Calculated properties

* W3MoGeSi7 (Cm): r²SCAN+rVV10 electronic density of states near the Fermi level (within about 0.4 eV) 0.107 states/eV per atom
* Ni4 Zn1 Zr1 (F-43m), neutral missing zirconium atom, periodic cell with 24 atoms: DFT-r2SCAN electronic density of states near the Fermi level (within about 0.4 eV) 0.699 states/eV per atom
* W3Mo5N8 (Cm): DFT-PBE electronic density of states near the Fermi level (within about 0.4 eV) 0.400 states/eV per atom
* Mo2 S8 Ti1 W1 (P-6m2): r²SCAN+D3(BJ) electronic density of states near the Fermi level (within about 0.4 eV) 0.140 states/eV per atom
* Al1 Ru2 Ta1 (P4/mmm), silver-for-ruthenium substitution, site fraction 1/16: revPBE (remark: doubtful: the average over energy may be far from the value at the Fermi level itself, and can even change the other way) electronic density of states near the Fermi level (within about 0.4 eV) 0.318 states/eV per atom
* HfSnTe3S (Pm), neutral S-on-Sn antisite, 24-atom cell: PBE+D3(BJ) (remark: doubtful: the average over energy may be far from the value at the Fermi level itself, and can even change the other way) electronic density of states near the Fermi level (within about 0.4 eV) 0.301 states/eV per atom
* Nb1 Se4 W1 (P-6m2), chlorine-for-selenium substitution (next to 3 W), dopant: Cl, 25%: r²SCAN+rVV10 electronic density of states near the Fermi level (within about 0.4 eV) 0.715 states/eV per atom
* rutile RhO2: DFT-PBEsol electronic density of states near the Fermi level (within about 0.4 eV) 0.567 states/eV per atom
* Nb1 Se8 W3 (Pmm2), neutral niobium antisite on the tungsten site (site 1 of 3), periodic cell with 24 atoms: r²SCAN+rVV10 electronic density of states near the Fermi level (within about 0.4 eV) 0.318 states/eV per atom
* Ge1 Si2 Sn1 (P3m1), indium-for-silicon substitution (next to 1 Ge and 3 Sn), dopant: In, 25%: DFT-r2SCAN electronic density of states near the Fermi level (within about 0.4 eV) 0.149 states/eV per atom
* YScIn2N4 (P4/mmm), neutral Y-on-Sc antisite, 32-atom cell: DFT (LDA) electronic density of states near the Fermi level (within about 0.4 eV) 0.027 states/eV per atom
* As3 Nb8 P5 (Cm): DFT-PBEsol electronic density of states near the Fermi level (within about 0.4 eV) 0.265 states/eV per atom
* Hf1 S2 Te2 Zr1 (Pm): PBE+D3(BJ) electronic density of states near the Fermi level (within about 0.4 eV) 0.210 states/eV per atom
* As1 In3 P2 (I4/mmm): DFT-PBEsol electronic density of states near the Fermi level (within about 0.4 eV) 0.469 states/eV per atom
* Au1 In5 Ni2 Pd2 (Pm), magnesium-for-indium substitution (next to 1 Au, 5 In, 3 Ni and 2 Pd), dopant: Mg, 20%: LAK electronic density of states near the Fermi level (within about 0.4 eV) 0.455 states/eV per atom
* Ge1 Ir1 Pt1 Si1 (Pmc21): DFT-PBEsol electronic density of states near the Fermi level (within about 0.4 eV) 0.181 states/eV per atom
* Hf2 N3 Ti1 (I4/mmm): DFT-PBE electronic density of states near the Fermi level (within about 0.4 eV) 0.366 states/eV per atom
* S8 Ti5 (C2/m), chlorine-for-sulfur substitution (site 2 of 3), site fraction 1/16: DFT-PBEsol electronic density of states near the Fermi level (within about 0.4 eV) 0.565 states/eV per atom
* WC-type NbN, tantalum-for-niobium substitution, dopant: Ta, 25%: DFT-r2SCAN electronic density of states near the Fermi level (within about 0.4 eV) 0.084 states/eV per atom
* Ga1 Hf1 Zr1 (Ima2): TPSS electronic density of states near the Fermi level (within about 0.4 eV) 0.971 states/eV per atom
* N1 Nb1 Ta1 (P1): SCAN electronic density of states near the Fermi level (within about 0.4 eV) 0.367 states/eV per atom
* C3 Nb1 Si2 (P3m1), neutral native niobium interstitial, periodic cell with 24 atoms: DFT-PBEsol electronic density of states near the Fermi level (within about 0.4 eV) 0.259 states/eV per atom
* Pt3 S1 Se7 Sn1 (Pm), neutral missing platinum atom (next to 1 S and 5 Se), periodic cell with 24 atoms: PBE+D3(BJ) electronic density of states near the Fermi level (within about 0.4 eV) 0.361 states/eV per atom
* N2 Sc1 Ti1 (P4/mmm): rSCAN electronic density of states near the Fermi level (within about 0.4 eV) 0.284 states/eV per atom
* Al3 Ti1 (C2/m), hafnium-for-titanium substitution, site fraction 1/6: DFT-r2SCAN electronic density of states near the Fermi level (within about 0.4 eV) 0.533 states/eV per atom
* C2 Si1 W1 (P3m1), neutral interstitial lithium atom, periodic cell with 32 atoms: DFT-PBEsol electronic density of states near the Fermi level (within about 0.4 eV) 0.324 states/eV per atom
* Si4 Ti1 Zr1 (Amm2), neutral missing silicon atom (site 4 of 4), periodic cell with 54 atoms: DFT-r2SCAN electronic density of states near the Fermi level (within about 0.4 eV) 0.254 states/eV per atom
* IrPtNi2Si4 (Pm): DFT (LDA) electronic density of states near the Fermi level (within about 0.4 eV) 0.263 states/eV per atom
* Ba2 Cu3 La1 O6 (P4/mmm), strontium-for-barium substitution, site fraction 1/4: vdW-DF2 (remark: doubtful) electronic density of states near the Fermi level (within about 0.4 eV) 0.289 states/eV per atom
* Al1 Fe3 (Fm-3m), zinc-for-aluminum substitution, site fraction 1/8: DFT-PBEsol electronic density of states near the Fermi level (within about 0.4 eV) 0.971 states/eV per atom, spin polarisation of the electronic states near the Fermi level -27.14 %, M_tot per cell 46.89 μ_B, maximum site-projected spin moment 2.296 μ_B
* NiH (Fm-3m): DFT-PBE electronic density of states near the Fermi level (within about 0.4 eV) 0.488 states/eV per atom
* Au3 Cd1 (Pm-3m), neutral interstitial oxygen atom, periodic cell with 32 atoms: DFT-PBE electronic density of states near the Fermi level (within about 0.4 eV) 0.301 states/eV per atom